| Compound | Symmetry | System | Theory | Remark | Result |
|---|---|---|---|---|---|
| SrCa2F6 | P-31m | +1.6% biaxial strain in the (0001) plane | r2SCAN | - | strain energy 1.787 meV atom⁻¹; average in-plane stress (tensile positive) 1.086 GPa |
| Mg2RhAu4 | I4/mmm | - | PBEsol | - | V/N 17.7 Å^3/atom |
| Ca2PtO4 | #55 | - | PBEsol | - | Voigt–Reuss–Hill shear modulus 59.28 GPa; VRH-averaged elastic modulus E 154.1 GPa; VRH Poisson's ratio 0.300; isotropic aggregate V_P 5.645 km s⁻¹; isotropic aggregate V_S 3.019 km s⁻¹ |
| La3CuAl3Ge2 | #189 | - | PET-MAD-S 1.6 (machine-learned potential) | without LO-TO splitting | highest-frequency Γ mode without LO–TO splitting 260 1/cm |
| Cd4PbS5 | #139 | - | MS1 | - | V/N 21.9 Å^3/atom |
| MgCdZn4S6 | #156 | - | r2SCAN+D3(BJ) | - | enthalpy of formation -1.09 eV atom⁻¹ |
| Sr2AuAs | #160 | - | HSE06 | doubtful: it includes the strain energy of another functional's geometry | E − E(Fm-3m) 66.76 meV atom⁻¹ |
| Na3TiF7 | #160 | - | r2SCAN | doubtful | directionally averaged hole effective mass (harmonic mean) 3.720 m_0 |